First-principles data

We ran rev-vdW-DF2 on NbTa₃ (Fm3̄m) and found that its bulk modulus B is 191 GPa.

We ran GGA-PBEsol on CuTi (Pmma) and found that its bulk modulus B is 141 GPa.

When PtTa (Cmcm) is calculated with r²SCAN, the bulk modulus B is 252 GPa.

We ran MACE-MPA-0 (machine-learned potential) on SnCa₂S₃ (P3̄m1) and found that its bulk modulus B is 57 GPa.

We ran r²SCAN on ScYSi (I4/mmm) and found that its bulk modulus B is 79 GPa.

We ran MACE-MPA-0 (machine-learned potential) on Ni2AgIn3 (Cmmm) and found that its bulk modulus B is 80 GPa.

We ran PET-OMAD-S (machine-learned potential) on RhLiRbCsBr₆ (P3m1) and found that its bulk modulus B is 11 GPa.

When Ti₃Ta₄ (P6/mmm) is calculated with SevenNet-l3i5 (machine-learned potential), the bulk modulus B is 170 GPa.

We ran MACE-MPA-0 (machine-learned potential) on YCuSrS₃ (Cmcm) and found that its bulk modulus B is 54 GPa.

When Ag₅YSb (P4/mmm) is calculated with HSE (remark: doubtful: it relaxed to a cell whose proportions differ from the given one's by over 8%), the bulk modulus B is 65 GPa.

When InGaAsBi (P3m1) is calculated with HSE, the bulk modulus B is 49 GPa.

When Sc4Mn5RuSn2 (C2/m) is calculated with GGA-PBEsol, the bulk modulus B is 125 GPa.